Calculated properties

DFT-PBE predicts that alpha-CsCrI3 in P63/mmc has an average volume per atom of 41 A^3/atom.

r2SCAN+U predicts that La2MnFeO6 in #148 has an average volume per atom of 12 A^3/atom.